Computed values

[r2SCAN+rVV10 with PBEsol's Born charges and ε∞] TiO₂ in the rutile structure, (001) film clamped to the lattice of RhO2, space group P42/mnm, the ideal rutile cell's axes a ≤ b, single domain at 0 K and fixed strain (remark: this method missed its lab check; undoped rutile TiO2 comes out much too soft): large-signal εr (E ⊥ film plane, ±1 MV/cm) = 224, out-of-plane polarization change ΔP⊥ under an applied field of 1 MV/cm = 19.72 μC cm⁻², stored energy density U (E = 1 MV/cm, out of plane) = 9.33 J/cm³
[DFT-LDA] perovskite-type CaTiO₃ in which tantalum replaces 1 of the titanium atoms and nitrogen replaces 1 of the oxygen atoms in 8 formula units, most favorable arrangement found, cell and ions relaxed, space group P1, pseudo-cubic axes with a ≤ b ≤ c, monodomain fixed-strain response at 0 K (remark: the same calculation in r2SCAN+rVV10 missed its lab check; functionals disagree on how polar it is; the cell is polar, so this may be a frozen ferroelectric's response; r2SCAN+rVV10 overestimates undoped CaTiO3's permittivity): b-axis relative permittivity between −1 and +1 MV/cm = 137, induced polarization along b at 1 MV/cm (stiffer sense) = 10.79 μC cm⁻², ESD at 1 MV/cm along b (stiffer bias polarity) = 4.56 J/cm³, induced dipole moment per unit volume at 1 MV/cm along the dielectrically softer sense of b = 13.31 μC cm⁻², stored energy density U under an electric field of 1 MV/cm in the more polarizable sense along b = 4.80 J/cm³
[GGA-PBEsol] nonstoichiometric perovskite SrHfO₃ missing 1 Sr and 1 O per 8-formula-unit supercell, lowest-energy configuration found, zero stress, space group Pm, pseudocubic axes a ≤ b ≤ c, single-domain response at 0 K and constant strain (remark: not checked against measurements): differential permittivity along c averaged over fields from −1 to +1 MV/cm = 26.6, induced dipole moment per unit volume along c in a 1 MV/cm field = 2.27 μC cm⁻², stored energy density ∫E dP from 0 to 1 MV/cm along c = 1.13 J/cm³
[GGA-PBEsol] periodic (101) heterostructure of rutile-structured TiO₂ and SiO₂, stress-free stack of alternating 2- and 2-cation-plane slabs, P21/c, ideal rutile coordinate system, evaluated for one domain at 0 K and constant strain (remark: the same calculation in r2SCAN+rVV10 missed its lab check; undoped rutile TiO2 comes out much too soft): finite-field dielectric constant along the stacking direction between ±1 MV/cm = 24.0, electric-field-induced polarisation along the stacking direction at 1 MV/cm = 2.03 μC cm⁻², out-of-plane ESD at 1 MV/cm = 1.01 J/cm³
[DFT-LDA] PbTiO₃ (perovskite), monodomain P4mm phase under -3% (001) epitaxial strain, pseudocubic axes chosen so that a ≤ b, 0 K, lattice vectors fixed (remark: the same calculation in r2SCAN+rVV10 missed its lab check; functionals give different forms of the perovskite cell; the cell is polar, so this may be a frozen ferroelectric's response): large-signal εr (E ⊥ film plane, ±1 MV/cm) = 24.6, induced polarization along the film normal at E = 1 MV/cm (stiffer bias polarity) = 2.06 μC cm⁻², electrostatic energy density stored at 1 MV/cm in the dielectrically stiffer direction along the film normal = 1.04 J/cm³
[GGA-PBEsol] TiO₂ (anatase, 16 f.u.) with 1 of the Ti sites occupied by Zn and 1 of the O sites vacant, lowest arrangement found, stress-free, space group Pm, the ideal anatase cell's axes a ≤ b, single domain at 0 K and fixed strain (remark: the same calculation in r2SCAN+rVV10 missed its lab check; the cell is polar, so this may be a frozen ferroelectric's response): b-axis relative permittivity between −1 and +1 MV/cm = 63.0, induced polarization along b at 1 MV/cm (stiffer sense) = 5.39 μC cm⁻², ESD at 1 MV/cm along b (stiffer bias polarity) = 2.62 J/cm³, induced dipole moment per unit volume at 1 MV/cm along the dielectrically softer sense of b = 5.58 μC cm⁻², stored energy density U under an electric field of 1 MV/cm in the more polarizable sense along b = 2.74 J/cm³
[GGA-PBEsol] rutile TiO₂ supercell (8 formula units) containing 1 interstitial H plus 1 Al substituting for Ti, lowest-energy configuration found, (001) film under +2% biaxial strain, space group P1, ideal rutile axes with a ≤ b, single domain, constant strain, 0 K (remark: the same calculation in r2SCAN+rVV10 missed its lab check; the cell is polar, so this may be a frozen ferroelectric's response; undoped rutile TiO2 comes out much too soft): large-signal εr (E ⊥ film plane, ±1 MV/cm) = 164, induced polarization along the film normal at E = 1 MV/cm (stiffer bias polarity) = 13.70 μC cm⁻², electrostatic energy density stored at 1 MV/cm in the dielectrically stiffer direction along the film normal = 6.32 J/cm³
[r2SCAN+rVV10 with PBEsol's Born charges and ε∞] B1-MgO/B1-CaO (110) superlattice, 3 and 1 cation planes in turn, stress-free, space group Pmmm, pseudocubic axes a ≤ b, single domain at 0 K and fixed strain (remark: not checked against measurements; r2SCAN+rVV10 misses the rise in permittivity seen in real (Be,Mg)O films): finite-field dielectric constant along the stacking direction between ±1 MV/cm = 12.7, electric-field-induced polarisation along the stacking direction at 1 MV/cm = 1.03 μC cm⁻², out-of-plane ESD at 1 MV/cm = 0.53 J/cm³